With a mean-field microkinetic model on rev-vdW-DF2 (worse than guessing on published processes), we obtain for thermal, non-plasma ALD of copper films on Cu(111) from Cu(hfac)(cod) and SiH(CH3)3 in sequence (doses: 10 Pa for 2 s then 100 Pa for 10 s, with 5 s purges, cod: 1,5-cyclooctadiene, hfac: hexafluoroacetylacetonate) (remark: this model missed its lab check; the precursor already loosens a ligand as it lands; the model has no sink for the precursor's carbon, so any that stays limits growth; self-limited growth) a net number of Cu atoms deposited per unit area per cycle at 100 °C of 0.50 atoms/nm².